Calculated properties

[PBEsol] MgZn5CdO7 [Cm] (remark: without LO-TO splitting): highest phonon wavenumber at q = 0 (without LO–TO splitting) = 577 1/cm
[LDA] MgCu intermetallic [No. 63]: density of electronic states g(E) within roughly 0.2 eV on either side of the Fermi level = 0.327 states/eV per atom, mean Fermi velocity ⟨vF⟩ = 9.515 10⁵ m/s
[mBEEF] Pd2Si [P-62m] (remark: doubtful: it includes the strain energy of another functional's geometry): ΔHf = -0.75 eV atom⁻¹; vs measured: formation enthalpy = -240 kJ/mol (298 K)
[MACE-MPA-0 (machine-learned potential)] Sn2InN [R3m]: lowest optical-branch frequency at the BZ center (negative for an imaginary mode) = -34.42 1/cm
[PET-OMat-S (machine-learned potential)] Ti4TaCo3 intermetallic [No. 123]: lowest optical-branch frequency at the BZ center (negative for an imaginary mode) = 65.87 1/cm
[TM] lanthanum oxide (La4O) [No. 221], -2.4% biaxial strain in the (110) plane, other dimensions held: density of electronic states g(E) within roughly 0.2 eV on either side of the Fermi level = 1.038 states/eV per atom, strain-induced change in total energy = 13.79 meV per atom, mean in-plane stress (negative in compression) = -3.285 GPa
[vdW-DF3-opt1] niobium tungsten boride (NbWB2) [No. 38]: density of electronic states g(E) within roughly 0.2 eV on either side of the Fermi level = 0.372 states/eV per atom, mean Fermi velocity ⟨vF⟩ = 5.871 10⁵ m/s
[PBEsol] RbKCdTe2 [I-4m2]: compression modulus = 16 GPa